Computed values

compound & system & theory & remark & result \\
\hline
AlBrI2 adsorbed on Al-terminated Al3Ti(110) & - & detailed balance with unit sticking on optB88-vdW//rev-vdW-DF2 & the same calculation in rev-vdW-DF2 missed its lab check on binding energies & log10 of the desorption rate constant in s⁻¹ at 200 °C -6.5; log10 of the desorption rate constant in s⁻¹ at 300 °C -2.3; log10 of the desorption rate constant in s⁻¹ at 400 °C 0.5 \\
fcc Ir(111) with one adsorbed H atom per cell & 102 Å² surface cell & PBEsol + Boltzmann transport & the same calculation in r2SCAN missed its lab check & degree of diffuse electron scattering, 1 - p (0 when purely specular) 0.634; (ρ − ρ$_{bulk}$)·d per surface of a thick film 3.72 μΩ cm nm; cross section for diffuse scattering per defect 10.0 Å²; increase in ρt over the clean surface, normalized to 1 defect per nm² 0.59 μΩ cm nm \\
gas-phase dissociative electron attachment e⁻ + BMe2(OSiMe3) → BMe(OSiMe3) + CH3⁻ & - & B2GP-PLYP-D3(BJ)//ωB97X-D3(BJ) & not checked against measurements & minimum energy thermochemically required for the reaction at 0 K 4.27 eV \\
clean Pt(111) & one impact of a neutral 14.3 eV Xe atom, projectile launched 45° from the normal, aimed to miss one top-layer platinum atom by 1.37 Å and another by 0.74 Å, 0 K substrate, depths taken from the highest host atom, negative above it & r²SCAN molecular dynamics & one trajectory, not a mean & kinetic energy (KE) of the substrate atoms at a simulation time of 337.4 fs 2.63 eV \\
inward transport of nitrogen atoms at the (110)-oriented tungsten surface & N at 1.8 at./nm², from its strongest binding site on the surface to its strongest within 2.15 Å below it & RPBE + harmonic transition-state theory on rescaled rev-vdW-DF2 geometries and vibrations & - & log₁₀ rate constant (s⁻¹) at 200 °C -17.0; log₁₀ rate constant (s⁻¹) at 300 °C -11.8; log₁₀ rate constant (s⁻¹) at 400 °C -8.2 \\
F* on hydroxylated m-ZrO$_2$($\bar{1}$11) at 4.5 bridging OH per nm² & 0.75 adsorbates per nm² & ωB97M-V//r²SCAN+rVV10 & not checked against measurements; a bond of the surface opens & ΔE$_{ads}$ (negative means binding) -2.55 eV; E(adsorbate/surface) − E(surface) − ½E(F$_2$) -1.73 eV \\
Si0.5Ge0.5(100)-(2×1), with one H on each dimer atom & reaction BuSH → SBu* + H* (by S-H scission, opening one of the surface's Si-Ge bonds; BuSH = butanethiol), 1.22 nm² cell & ωB97M-V//r²SCAN+rVV10 & not checked against measurements; one random arrangement of the alloy & adsorbed-product state energy with respect to the isolated reactants -0.81 eV \\
gas-phase reaction MoOCl3 → MoCl3 + O & - & a collision-limit estimate on r²SCAN-D4//PBE0-D3(BJ) & not checked against measurements & log10 of an upper bound on the high-pressure rate constant in s⁻¹ at 200 °C -50.8; log10 of an upper bound on the high-pressure rate constant in s⁻¹ at 300 °C -39.1; log10 of an upper bound on the high-pressure rate constant in s⁻¹ at 400 °C -30.8 \\
Pt substituted at the W position in non-crystalline WN & arithmetic mean over sites & RPBE on r²SCAN geometries & not checked against measurements; a learned potential made the glass & E$_{sub}$ with μ_Pt and μ_W set to the bulk elements 1.22 eV \\
a-InGaZnO (In:Ga:Zn = 3:1:2) & O atom (bonded to 3 In and 1 Zn at 1.93 to 2.15 Å), quenched structure 7, no defects & r²SCAN & such values missed their lab check; a learned potential made the glass; the sign means little, as η is near 1 & oxygen-17 quadrupolar coupling C_Q 0.38 MHz; electric field gradient asymmetry parameter 0.90 \\
a-In-Zn-O (In:Zn = 5:1) containing an H_i defect & structure 7, 174 atoms per cell & HISS & a learned potential made the glass; not checked against measurements & charge transition level ε(+1/-1) below the CBM using the lowest-energy site of each charge state (-1 state restricted to the hydride) -0.98 eV; trap depth below E$_C$ of the (+1/-1) level, with the energetically preferred site taken for each charge -0.89 eV \\
clean Ru(0001) & reaction MoO2Cl2 → MoO2Cl2* (between the inhibitors) at a full inhibitor layer of butanethiol (bound by BuSH → C4H9S* + ½ H2; 5.7 per nm²), less one molecule per cell,, 1.57 nm² periodic slab model & rev-vdW-DF2//r²SCAN+rVV10 & not checked against measurements; the top may be a constrained point on the way into the layer & apparent barrier (transition state vs. separated reactants) -0.34 eV \\
a-Si$_3$N$_4$ with 4.3 NH$_2$/nm² and 4.3 NH/nm² & reaction [C5H9O2]* + Ru(EtCp)2 → EtCp* + [C5H9O2]Ru(EtCp) (Ru(EtCp)2 = bis(ethylcyclopentadienyl)ruthenium) at a full inhibitor layer of pivalic acid (bound by tBuCOOH + NH2* → C5H9O2* + NH3; 3.4 per nm²), 1.16 nm² slab cell, gas phase at 10 Pa & transition-state theory on rev-vdW-DF2//r²SCAN+rVV10 & not checked against measurements; from a constrained structure, not a true saddle; its edge-sharing tetrahedra may be unusually reactive; one patch of a glass that a learned potential made; other bonds change too; the slab has a lower form; with estimated vibrations & Arrhenius activation energy for reaction from the adsorbed state (250 °C) 9.11 eV; log10 k$_{fwd}$ (k$_{fwd}$ in s⁻¹, adsorbed reactant) at 250 °C -74.8; log10 γ (γ = reaction probability per collision) at 250 °C -88.6 \\
H-doped ZnO (P63mc, 2.78% of O sites substituted, 1.2×10²¹ cm⁻³) & without spin-orbit coupling, r2SCAN cell size and shape kept as before doping, periodically spaced neutral dopants, local point group 3m & TASK on r²SCAN geometries & not checked against measurements; another form is close in energy, and other methods may prefer it & impurity scattering potential for electrons (rms matrix element times cell volume) at q = 0.60 Å⁻¹ and 1.05 eV from the conduction band edge 160 eV Å³ \\
gaseous ZrBr & name: zirconium monobromide & ωB97M-V//ωB97X-D3(BJ) & - & Zr 5s character of the added electron's orbital in the geometry-optimised anion 82 %; contribution from outside the free atoms' occupied shells to the extra electron's orbital in the optimised anion 12 %; r.m.s. radius of the attached electron's orbital in the geometry-optimised anion 2.6 Å \\
a free-standing (110) film of 6 cation layers cut from tetragonal (P42/nmc) Hf0.5Zr0.5O2 & indexed on a 3.6 × 3.6 × 5.2 Å cell, Hf and Zr in alternate planes, with 1 × (O added as a peroxide) on each face per 26 Å² cell & r²SCAN+rVV10 & the same calculation in HSE06 missed its lab check; it may have no barrier to the lower form; only metastable; the k-mesh can miss a band edge & E$_{vac}$ − E$_{VBM}$(bulk) on the side with the higher vacuum level 8.00 eV; ionisation potential from the bulk valence band maximum at the lower-vacuum-level face 7.92 eV \\
Hf$_{0.5}$Zr$_{0.5}$O$_2$:Sn (Pca2₁, Sn on 6.25% of cation sites) & (001) film, -2% biaxial strain, one Hf$_{15}$Zr$_{15}$Sn$_2$O$_{64}$ SQS & PBEsol & not checked against measurements & lattice constant a 5.143 Å; b-axis lattice parameter 4.932 Å; cell parameter c 5.127 Å \\
Al-rich (1 1 1) antiphase boundary with displacement vector 1/2[1 $\bar{1}$ 1] in CsCl-type NiAl & - & LAK + Landauer transport & the same calculation in r2SCAN missed its lab check on pure metals' clean boundaries & Sharvin-corrected specific resistance 0.288 fΩ m²; average electron reflection coefficient 23.7 %; area-normalized Landauer conductance 0.8226 ×10¹⁵ S/m² \\
amorphous InGaZnO$_4$ (a-InGaZnO$_4$) & O atom (bonded to 2 In and 2 Zn; 2.69 Å from the defect) at an O vacancy (charge +2; the missing O was bonded to 1 In and 2 Ga; nearest metals Ga at 1.9 Å, Ga at 2.2 Å, In at 2.3 Å, Zn at 2.8 Å and Zn at 2.9 Å) & LAK on r²SCAN geometries & such values missed their lab check; a learned potential made the glass & oxygen-17 quadrupolar coupling C_Q -2.87 MHz \\
a shorted capacitor of wurtzite AlN (0001) between N-ended MoN(0001) electrodes & 8 cation planes thick, NiAs-type MoN strained to fit the film, abrupt single-domain model & TASK on r²SCAN+rVV10 geometries & the same calculation in HSE06 missed its lab check; an electrode reconstructed & conduction-band offset from the electrode Fermi level (P away from the interface) 4.02 eV; n-type Schottky barrier with polarisation pointing towards the interface 4.93 eV; p-type SBH (polarization away from the interface) 2.00 eV; hole SBH at the interface on the head side of the polarization vector 1.10 eV \\
bare Ta(110) & reaction RuCp2 → Ru(C5H5)* + C5H5* (dissociative adsorption), 1.23 nm² cell & RPBE//r²SCAN+rVV10 & not checked against measurements & energy change on going from the separated reactants to the product -2.49 eV; reaction energy relative to the separated reactants, product at the best site found -2.66 eV \\
the aqueous cleavage of the Al-O bond of Al(OH)F(H2O)-OAl(OH)2(H2O) (a cluster model of Al2O3) by HF with H3O⁺ & 3 further explicit waters, etchant at 1 mol/L, its parts already together, a path on which the metal first binds the new group & B3LYP-D4/C-PCM & this method missed its lab check; the metal has fewer neighbors than in many solids, so may react far more easily than its film; the metal may hold too few waters; ωB97M-V's barriers on metals are below measured ones; forms with a further bridge, which can be much lower, were left out & free-energy increase ΔG at 25 °C between the two states identified by ωB97M-V as setting the barrier 45.0 kJ/mol \\
cyclo[CH(SiH$_3$)CHCHCHCH] adsorbate on Ni-terminated Ni$_2$Si(100) in the δ phase (setting with b < a < c) & - & optB88-vdW//rev-vdW-DF2 & the same calculation in rev-vdW-DF2 missed its lab check on binding energies & harmonic Gibbs free energy of adsorption at 10 Pa and 200 °C -1.38 eV; harmonic Gibbs free energy of adsorption at 10 Pa and 300 °C -1.07 eV; harmonic Gibbs free energy of adsorption at 10 Pa and 400 °C -0.76 eV \\
amorphous HfO$_2$ surface bearing 6.7 OH groups per nm² & reaction O-H* + HfCl4 → O-HfCl3* + HCl at a full inhibitor layer of aniline (bound by aniline + OH* → C6H6N* + H2O; 4.2 per nm²), less one molecule per cell,, 1.19 nm² periodic slab model & ωB97M-V//r²SCAN+rVV10 & not checked against measurements; from a constrained structure, not a true saddle; one patch of a glass that a learned potential made; the top may be a constrained point on the way into the layer & apparent barrier (transition state vs. separated reactants) -0.63 eV; transition-state energy difference between the inhibited and uninhibited surfaces (inhibited − uninhibited, each at its best site) 0.97 eV \\